[PBEsol on r2SCAN+rVV10 geometries] perovskite SrTiO3 with 1 Hf for Ti in 4 formula units, (001) film clamped to the lattice of LaNiO3, space group P4, pseudocubic axes a ≤ b (remark: not checked against measurements; for one orientation of the dopants): average titanium Born charge along a = 6.94 e, ⟨Z*bb⟩ of Ti = 6.94 e, average Born effective charge of Ti along the c axis = 5.46 e, average oxygen Born charge along a = -3.09 e, ⟨Z*bb⟩ of O = -3.09 e, average Born effective charge of O along the c axis = -2.76 e